According to ωB97M-V//ωB97X-D3(BJ), the reactant complex of the gas-phase oxygen transfer Rh(hfac)(CO) + N2O → RhO(hfac)(CO) + N2 (singlet; hfac: hexafluoroacetylacetonate) (remark: not checked against measurements) has a ΔH(298 K) relative to separated reactants of -93.5 kJ mol⁻¹. According to PBE0-D3(BJ)//ωB97X-D3(BJ), the reactant complex of the gas-phase protolysis MoH2(EtCp)2 + CH3OH → MoH2(CH3O)(EtCp) + EtCpH (singlet; EtCpH: 1-ethylcyclopentadiene) (remark: not checked against measurements) has a ΔH(298 K) relative to separated reactants of -30.5 kJ mol⁻¹. According to PW6B95-D3(BJ)//ωB97X-D3(BJ), the reactant complex of the gas-phase abstraction SiH(N(CH3)2)3 + Br → SiH(N(CH2)(CH3))(N(CH3)2)2 + HBr (multiplicity: doublet) (remark: not checked against measurements) has a ΔH(298 K) relative to separated reactants of -64.4 kJ mol⁻¹. At the ωB97M-V//ωB97X-D3(BJ) level, the reactant complex of the gas-phase reaction Mo(MeCp)(CO)(NO) + Si(NH2)(OSiH3)3 → MoH(NHSi(OSiH3)3)(MeCp)(CO)(NO) (singlet; second reactant: a molecular model of an amino group on oxide; surface modeled: silicon oxynitride) (remark: not checked against measurements) shows a ΔH(298 K) relative to separated reactants of -168.1 kJ mol⁻¹. At the PW6B95-D3(BJ)//ωB97X-D3(BJ) level, the reactant complex of the gas-phase abstraction Ir(MeCp)(chd) + Cl → Ir(cyclo[CH2CHCHCHCHCH])(MeCp) + HCl (doublet; chd: 1,3-cyclohexadiene) (remark: not checked against measurements) shows a ΔH(298 K) relative to separated reactants of -154.3 kJ mol⁻¹. According to ωB97M-V//ωB97X-D3(BJ), the gas-phase adduct of Sc(NH<sub>2</sub>)Br<sub>2</sub> with NH<sub>3</sub> preceding protonolysis to Sc(NH<sub>2</sub>)<sub>2</sub>Br and HBr (S = 0) (remark: not checked against measurements) has a ΔH(298 K) relative to separated reactants of -136.4 kJ mol⁻¹. According to ωB97M-V//ωB97X-D3(BJ), the reactant complex (RC) for the ligand-exchange reaction TaH(CH<sub>3</sub>)<sub>2</sub>Cl<sub>2</sub> + BH<sub>3</sub> → TaH<sub>2</sub>(CH<sub>3</sub>)Cl<sub>2</sub> + BH<sub>2</sub>CH<sub>3</sub> in the gas phase (S = 0) (remark: not checked against measurements) has a ΔH(298 K) relative to separated reactants of -142.4 kJ mol⁻¹. According to PBE0-D3(BJ)//ωB97X-D3(BJ), the reactant complex of the gas-phase abstraction Pt(CH3)2(cod) + Br → Pt(cyclo[CH2CH2CHCHCH2CHCHCH])(CH3)2 + HBr (doublet; cod: 1,5-cyclooctadiene) (remark: not checked against measurements) has a ΔH(298 K) relative to separated reactants of -106.5 kJ mol⁻¹. According to PW6B95-D3(BJ)//ωB97X-D3(BJ), the reactant complex of the gas-phase oxidative addition Cu(acac) + CH3CH2I → Cu(C2H5)(acac)I (singlet; acac: acetylacetonate) (remark: not checked against measurements) has a ΔH(298 K) relative to separated reactants of -91.0 kJ mol⁻¹. According to PBE0-D3(BJ)//ωB97X-D3(BJ), the product complex of the gas-phase reaction Al(CH3CH(CH3)O)(CH3)2 + SiCl(OSiH3)3 → Al(CH3CH(CH3)O)(CH3)Cl + Si(CH3)(OSiH3)3 (singlet; second reactant: a molecular model of a chloride; surface modeled: silica) (remark: not checked against measurements) has a ΔH(298 K) relative to separated reactants of -188.2 kJ mol⁻¹. At the r2SCAN-D4//ωB97X-D3(BJ) level, the post-reaction adduct of the vapor-phase protonolysis WCl<sub>6</sub> + (CH<sub>3</sub>)<sub>3</sub>CNH<sub>2</sub> → W((CH<sub>3</sub>)<sub>3</sub>CNH)Cl<sub>5</sub> + HCl (S = 0) (remark: not checked against measurements) shows a ΔH(298 K) relative to separated reactants of 20.1 kJ mol⁻¹. At the PBE0-D3(BJ)//ωB97X-D3(BJ) level, the reactant complex of the gas-phase reaction MoO2Br2 + Si(NH2)4 → MoO2(NH2)Br + SiBr(NH2)3 (singlet; second reactant: a molecular model of an amino group; surface modeled: silicon nitride) (remark: not checked against measurements) shows a ΔH(298 K) relative to separated reactants of -104.4 kJ mol⁻¹.